Calculated properties

| Compound | Case | Functional | Remark | Result |
|---|---|---|---|---|
| low-density amorphous structure of InGaZnO4 at 5.24 grams per cubic centimetre | In atom (bonded to 5 O at 2.05 to 2.38 Å), defect-free, quenched sample 2 | LAK on r2SCAN geometries | such values missed their lab check, which had only other elements; a learned potential made the glass | quadrupole coupling C_Q of ¹¹⁵In -225 MHz |
| AlN(10-10), with one OH on each top Al and one H on each top N, after adsorbing 6.5 HF per nm² | 0.93 nm² cell | rev-vdW-DF2//r2SCAN+rVV10 | a rebuilt layer, which a real surface needn't reach; the starting surface has a lower form | shift of the vacuum level from the unmodified surface (against the potential deep in the slab) -1.41 eV |
| additional H atom in a-Pd78Cu6Si16 | in one cell, at the most stable site, with nearby atoms Pd 1.81, Pd 1.83, Pd 1.86, Pd 2.23 Å away, without zero-point energy | RPBE on rescaled r2SCAN geometries | the same calculation in r2SCAN missed its lab check on diffusion barriers; a lowest site has an imaginary mode, so a lower one may exist; a learned potential made the glass | solution energy at the most stable site (per atom, from H2 gas) 0.03 eV |
| homoepitaxial Ir adatom on Ir(111) | - | RPBE | the same calculation in r2SCAN+rVV10 missed its lab check on metal adatoms | adsorption energy from the free atom (negative if bound) -4.722 eV |
| the aqueous equilibrium [Sn(OH)4(H2O)2] + HF ⇌ [SnF(OH)3(H2O)2] + H2O | - | PBE0-D3(BJ)/SMD//B3LYP-D4 with 12 explicit outer waters | not checked against measurements, and ωB97M-V/SMD's mean absolute error on binding constants is 1.8 log units | log10 of the equilibrium constant at 25 °C 3.4 |
| adsorbed SiHCH3 on W(110) | - | rev-vdW-DF2 | some starts fell apart, so it may be short-lived | shortest bond from adsorbate Si to surface W 2.48 Å; shortest bond from adsorbate H to surface W 1.82 Å; C-H bond length within the adsorbate 1.10 Å; C-Si bond length within the adsorbate 1.88 Å; Si-H bond length within the adsorbate 1.75 Å |
| H_i near the a-Al2O3/a-InGaZn4O7 interface | 3.9 Å into the amorphous InGaZn4O7 from interface 2, bonded to 1 O at charge +1, bonded to 1 In + 1 Zn at charge -1 | HISS | one site in one model; shallow levels aren't counted; includes a wider rearrangement of the stack; its depth differs with its charge | stable charge across the gap of amorphous InGaZn4O7 1 e |
| conversion of adsorbed CH2CHCHCH2O and adsorbed oxygen into adsorbed CH2CHCHCHO and adsorbed OH on Rh(211) | - | rev-vdW-DF2 | this method missed its lab check | activation barrier from the separately adsorbed reactants 1.27 eV |
| Y,Ge-codoped t-ZrO2 (P42/nmc) with 6.25% Y and 3.12% Ge on the cation sublattice and 1.56% of O sites vacant for charge compensation | stress-free, one quasi-random Zr29Y2GeO63 cell | HSE06 | the same calculation in r2SCAN+rVV10 missed its lab check | mean static permittivity (at fixed strain) 35.5; lowest principal static permittivity (at fixed strain) 21.4; middle principal static permittivity (at fixed strain) 41.1; highest principal static permittivity (at fixed strain) 43.9 |
| interstitial H in a stack of amorphous HfO2 between Ru(0001) electrodes | 3.2 Å inside the electrode from interface 1, 10.5×10¹³ per cm² | r²SCAN | one site in one model; only its sign was checked against measurements | shift of the electron barrier (positive if the effective work function rises) 0.00 eV |
| bare Cu(111) slab | reaction [C4H9O3P]H* + Hf(NMe2)4 → [C4H9O3P]Hf(NMe2)3* + HNMe2 (Hf(NMe2)4 = tetrakis(dimethylamido)hafnium) at a full inhibitor layer of butylphosphonic acid (bound by BuPO3H2 → PC4H10O3* + ½ H2; 5.4 per nm²), less one molecule per cell,, 1.48 nm² cell, gas at 10 Pa | transition-state theory on rev-vdW-DF2//r2SCAN+rVV10 | not checked against measurements; the reference layer relaxed to a lower form; with estimated vibrations | Arrhenius activation energy of the reaction from the adsorbed state (250 °C) 1.62 eV; log10 of the rate constant of the reaction from the adsorbed state in s⁻¹ (250 °C) -5.7; log10 of the reverse rate constant in s⁻¹ (250 °C) 12.9; log10 of the reaction probability per collision (250 °C) -21.4 |
| reaction SiS⁺(g) → Si⁺(g) + S(g) | - | ωB97M-V//ωB97X-D3(BJ) | not checked against measurements | dissociation energy at 0 K 4.09 eV |
| gas-phase reaction W(O)HCl3 → WOCl2 + HCl | - | ωB97M(2)//PBE0-D3(BJ) | not checked against measurements; a ground state's spin is unsure | reaction enthalpy at 298 K 157.6 kJ/mol |
| gas-phase reaction cyclo[C(CH3)CH2CH2CH2CH] → cyclo[C(CH3)CHCH2CH2CH] + H | - | PBE0-D3(BJ) | not checked against measurements | reaction enthalpy at 298 K 336.7 kJ/mol; reaction entropy at 298 K and 1 bar 126 J/(mol K) |
| amorphous In-Ga oxide (In:Ga = 3:1) | O atom (bonded to 4 In; 2.51 Å from the defect) at an O vacancy holding two H (charge 0; as two H on metals; the missing O was bonded to 2 In and 2 Ga; nearest metals Ga at 2.1 Å, In at 2.1 Å, Ga at 2.2 Å, In at 2.5 Å and Ga at 3.3 Å) | r²SCAN | such values missed their lab check; a learned potential made the glass | quadrupole coupling C_Q of ¹⁷O 1.11 MHz; field-gradient asymmetry η 0.84 |
| OH-terminated m-HfO2(-111) (terminal OH: 2.3 nm⁻², bridging OH: 2.3 nm⁻²) | O atom (bonded to C and Hf, and to Hf of the surface) of intact adsorbed Hf(MeCp)2Me(OMe), coverage 0.76 per nm² | r2SCAN on r2SCAN+rVV10 geometries | - | Bader charge of O (ground state) -1.23 e; Bader charge of O (with the core hole, counting its charge) -0.74 e; adsorbate's gain of Bader electrons with the core hole (which overstates the charge transfer) 0.18 |